Simulation summary

We ran HSE06 on r²SCAN geometries on W_Si at the Si core of the basal-plane 90° Shockley partial dislocation in silicon carbide in No. 186 (4H polytype, Burgers vector 1/3⟨1-100⟩, line along ⟨11-20⟩, glide plane (0001), core structure: glide set, with the double-period reconstruction, one defect per 12.3 Å of line) (remark: the same calculation in r2SCAN missed its lab check in Si) and found that its binding energy to the dislocation (positive if they attract, Fermi level at mid-gap, charge 0 at the core and +1 in the bulk) is 1.09 eV, its binding energy to the dislocation (positive if they attract, charge +2) is 0.72 eV, its binding energy to the dislocation (positive if they attract, charge +1) is 1.08 eV and its binding energy to the dislocation (positive if they attract, charge 0) is 1.21 eV.
When perfect 60° dislocation with an interstitial Au at its core, in silicon in No. 227 (Burgers vector 1/2⟨110⟩, line along ⟨110⟩, glide plane (111), core structure: glide set, with a 5/7 ring and its core atoms paired along the line, one defect per 15.4 Å of line) is calculated with HSE06 on r²SCAN geometries (remark: the same calculation in r2SCAN missed its lab check), the binding energy to the dislocation (positive if they attract, charge +1) is 1.88 eV and the binding energy to the dislocation (positive if they attract, charge -1) is 2.59 eV.